2H-MoSe2 (space group P63/mmc) with N replacing 1.56% of the Se atoms (5.0×10²⁰ cm⁻³), bulk layered crystal, periodic array of neutral dopants, at the undoped r2SCAN+rVV10 lattice, no spin-orbit coupling by LAK on r2SCAN+rVV10 geometries (remark: not checked against measurements; its carriers are neither clearly free nor bound) => total magnetic moment per dopant 0.90 μ_B, spin magnetic moment at the N site 0.15 μ_B, moment carried by the atoms neighbouring nitrogen 0.03 μ_B
SnO2 (P42/mnm) doped on the Sn site at an atomic ratio Bi/(Bi + Sn) = 2.08% (5.7×10²⁰ cm⁻³), periodic array of neutral dopants, at the undoped r2SCAN lattice, no spin-orbit coupling by TASK on r2SCAN geometries (remark: not checked against measurements) => total magnetic moment per dopant 1 μ_B, spin magnetic moment at the Bi site 0.30 μ_B, moment carried by the atoms neighbouring bismuth 0.62 μ_B
GaN:Si (P63mc, [Si] = 2.7×10²¹ cm⁻³, 6.25% of N sites), periodic array of neutral dopants, at the undoped r2SCAN lattice, no spin-orbit coupling by HSE06 on r2SCAN geometries (remark: not checked against measurements) => total magnetic moment per dopant 0.78 μ_B, spin magnetic moment at the Si site 0.17 μ_B, moment carried by the atoms neighbouring silicon 0.14 μ_B
3C-SiC (F-43m) with B on 0.926% of the C sites (4.5×10²⁰ cm⁻³), periodic array of neutral dopants, at the undoped r2SCAN lattice, no spin-orbit coupling by TASK on r2SCAN geometries (remark: not checked against measurements; its carriers are neither clearly free nor bound) => total magnetic moment per dopant 0.89 μ_B, spin magnetic moment at the B site 0.12 μ_B, moment carried by the atoms neighbouring boron 0.07 μ_B
3C-SiC (F-43m) with In on 3.12% of the C sites (1.5×10²¹ cm⁻³), periodic array of neutral dopants, at the undoped r2SCAN lattice, no spin-orbit coupling by TASK on r2SCAN geometries (remark: not checked against measurements) => total magnetic moment per dopant 1 μ_B, spin magnetic moment at the In site 0.28 μ_B, moment carried by the atoms neighbouring indium 0.19 μ_B
2H-WS2 (space group P63/mmc) with Cl replacing 1% of the S atoms (3.7×10²⁰ cm⁻³), bulk layered crystal, periodic array of neutral dopants, at the undoped r2SCAN+rVV10 lattice, no spin-orbit coupling by TASK on r2SCAN+rVV10 geometries (remark: not checked against measurements; its carriers are neither clearly free nor bound) => total magnetic moment per dopant 0.90 μ_B, spin magnetic moment at the Cl site 0.04 μ_B, moment carried by the atoms neighbouring chlorine 0.59 μ_B
β-Ga2O3 (C2/m) with W on 2.5% of the Ga sites (9.5×10²⁰ cm⁻³), periodic array of neutral dopants, site beside 6 O, at the undoped r2SCAN lattice, no spin-orbit coupling by LAK on r2SCAN geometries (remark: not checked against measurements; dopant states pin the Fermi level, so the carrier count is an estimate) => total magnetic moment per dopant 2.93 μ_B, spin magnetic moment at the W site 2.27 μ_B, moment carried by the atoms neighbouring tungsten 0.12 μ_B
ZnO:Ti (P63mc, [Ti] = 2.6×10²¹ cm⁻³, 6.25% of Zn sites), periodic array of neutral dopants, at the undoped r2SCAN lattice, no spin-orbit coupling by LAK on r2SCAN geometries (remark: not checked against measurements; dopant states pin the Fermi level, so the carrier count is an estimate) => total magnetic moment per dopant 0.95 μ_B, spin magnetic moment at the Ti site 0.85 μ_B, moment carried by the atoms neighbouring titanium -0.02 μ_B
Nb-doped InGaZnO4 (R3m, 11.1% of Ga sites substituted, 1.4×10²¹ cm⁻³), crystal with Ga and Zn in separate layers, periodic array of neutral dopants, at the undoped r2SCAN lattice, site symmetry m, no spin-orbit coupling by TASK on r2SCAN geometries (remark: not checked against measurements; another form is close in energy, and other methods may prefer it) => total magnetic moment per dopant 1.03 μ_B, spin magnetic moment at the Nb site 0.83 μ_B, moment carried by the atoms neighbouring niobium -0.02 μ_B
ZnO:Mo (P63mc, [Mo] = 1.2×10²¹ cm⁻³, 2.78% of Zn sites), periodic array of neutral dopants, at the undoped r2SCAN lattice, site symmetry 3m, no spin-orbit coupling by r2SCAN meta-GGA (remark: not checked against measurements) => total magnetic moment per dopant 2.05 μ_B, spin magnetic moment at the Mo site 1.65 μ_B, moment carried by the atoms neighbouring molybdenum 0.16 μ_B
hexagonal GaN (P63mc) in which Si substitutes for 1.39% of the N (dopant concentration 6.1×10²⁰ cm⁻³), periodic array of neutral dopants, at the undoped r2SCAN lattice, no spin-orbit coupling by TASK on r2SCAN geometries (remark: not checked against measurements) => total magnetic moment per dopant 1 μ_B, spin magnetic moment at the Si site 0.20 μ_B, moment carried by the atoms neighbouring silicon 0.14 μ_B
bulk SiGe (F-43m) in which 3.7% of the germanium sites are occupied by nitrogen (impurity density 8.7×10²⁰ cm⁻³), ordered alloy, periodic array of neutral dopants, at the undoped r2SCAN lattice, site symmetry 3m, no spin-orbit coupling by TASK on r2SCAN geometries (remark: not checked against measurements; another form is close in energy, and other methods may prefer it) => total magnetic moment per dopant 1 μ_B, spin magnetic moment at the N site 0.06 μ_B, moment carried by the atoms neighbouring nitrogen 0.30 μ_B
4H polytype of SiC (P6₃mc) in which gallium occupies 1.56% of the carbon sites (7.6×10²⁰ dopants per cm³), periodic array of neutral dopants, site beside 4 Si (hexagonal), at the undoped r2SCAN lattice, site symmetry 3m, no spin-orbit coupling by HSE06 on r2SCAN geometries (remark: not checked against measurements; another form is close in energy, and other methods may prefer it) => total magnetic moment per dopant 1 μ_B, spin magnetic moment at the Ga site 0.23 μ_B, moment carried by the atoms neighbouring gallium 0.18 μ_B
F-43m 3C-SiC with N impurities filling 3.12% of the Si sites (N_N = 1.5×10²¹ cm⁻³), periodic array of neutral dopants, at the undoped r2SCAN lattice, site symmetry 3m, no spin-orbit coupling by TASK on r2SCAN geometries (remark: not checked against measurements) => total magnetic moment per dopant 1 μ_B, spin magnetic moment at the N site 0.24 μ_B, moment carried by the atoms neighbouring nitrogen 0.28 μ_B
Nb-doped β-Ga2O3 (C2/m, 8.33% of Ga sites substituted, 3.2×10²¹ cm⁻³), periodic array of neutral dopants, site beside 6 O, at the undoped r2SCAN lattice, site symmetry m, no spin-orbit coupling by TASK on r2SCAN geometries (remark: not checked against measurements; dopant states pin the Fermi level, so the carrier count is an estimate) => total magnetic moment per dopant 1.96 μ_B, spin magnetic moment at the Nb site 1.56 μ_B, moment carried by the atoms neighbouring niobium -0.07 μ_B
F-43m 3C-SiC with N impurities filling 3.7% of the Si sites (N_N = 1.8×10²¹ cm⁻³), periodic array of neutral dopants, at the undoped r2SCAN lattice, site symmetry 3m, no spin-orbit coupling by HSE06 on r2SCAN geometries (remark: not checked against measurements) => total magnetic moment per dopant 1 μ_B, spin magnetic moment at the N site 0.21 μ_B, moment carried by the atoms neighbouring nitrogen 0.29 μ_B
2H polytype of WSe2 (P63/mmc) with tantalum replacing 12.5% of the tungsten (2.0×10²¹ dopant atoms per cm³), bulk layered crystal, periodic array of neutral dopants, at the undoped r2SCAN+rVV10 lattice, site symmetry -6m2 by r2SCAN+rVV10 (remark: not checked against measurements; the moment in the relaxation may come from a coarse k-mesh) => total magnetic moment per dopant 0.34 μ_B
InGaZnO4 (R3m) with Nb on 6.25% of the Ga sites (7.7×10²⁰ cm⁻³), crystal with Ga and Zn in separate layers, periodic array of neutral dopants, at the undoped r2SCAN lattice, site symmetry m, no spin-orbit coupling by LAK on r2SCAN geometries (remark: not checked against measurements; another form is close in energy, and other methods may prefer it) => total magnetic moment per dopant 0.98 μ_B, spin magnetic moment at the Nb site 0.75 μ_B, moment carried by the atoms neighbouring niobium 0.05 μ_B
cubic In2O3 (Ia-3) doped with 1.9×10²¹ cm⁻³ Nb (6.25% of the In sites), periodic array of neutral dopants, site beside 6 O, at the undoped r2SCAN lattice, site symmetry 2, no spin-orbit coupling by HSE06 on r2SCAN geometries (remark: not checked against measurements; another form is close in energy, and other methods may prefer it) => total magnetic moment per dopant 0.56 μ_B, spin magnetic moment at the Nb site 0.72 μ_B, moment carried by the atoms neighbouring niobium -0.05 μ_B
hexagonal SiC (4H, P6₃mc) with 1.0×10²¹ In atoms/cm³ occupying 2.08% of the C positions, periodic array of neutral dopants, site beside 4 Si (hexagonal), at the undoped r2SCAN lattice, site symmetry 3m, no spin-orbit coupling by LAK on r2SCAN geometries (remark: not checked against measurements; another form is close in energy, and other methods may prefer it) => total magnetic moment per dopant 1 μ_B, spin magnetic moment at the In site 0.30 μ_B, moment carried by the atoms neighbouring indium 0.18 μ_B
Si (Fd-3m) doped with 1.85 at.% substitutional N (9.2×10²⁰ cm⁻³), periodic array of neutral dopants, at the undoped r2SCAN lattice, site symmetry 3m, no spin-orbit coupling by TASK on r2SCAN geometries (remark: not checked against measurements; another form is close in energy, and other methods may prefer it) => total magnetic moment per dopant 1 μ_B, spin magnetic moment at the N site 0.06 μ_B, moment carried by the atoms neighbouring nitrogen 0.28 μ_B
F-43m 3C-SiC with Ga impurities filling 6.25% of the C sites (N_Ga = 3.0×10²¹ cm⁻³), periodic array of neutral dopants, at the undoped r2SCAN lattice, no spin-orbit coupling by LAK on r2SCAN geometries (remark: not checked against measurements; its carriers are neither clearly free nor bound) => total magnetic moment per dopant 0.55 μ_B, spin magnetic moment at the Ga site 0.13 μ_B, moment carried by the atoms neighbouring gallium 0.08 μ_B
bulk InP (F-43m) in which 1.56% of the indium sites are occupied by germanium (impurity density 3.1×10²⁰ cm⁻³), periodic array of neutral dopants, at the undoped r2SCAN+rVV10 lattice, no spin-orbit coupling by TASK on r2SCAN geometries (remark: not checked against measurements; its carriers are neither clearly free nor bound) => total magnetic moment per dopant 0.69 μ_B, spin magnetic moment at the Ge site 0.14 μ_B, moment carried by the atoms neighbouring germanium 0.20 μ_B